Simulation summary

GGA-PBE run on (001)-oriented rock-salt NbC surface, 11.2 Å thick finished: electron work function = 3.69 eV; vs measured: NbC (Fm-3m): work function = 3.8 eV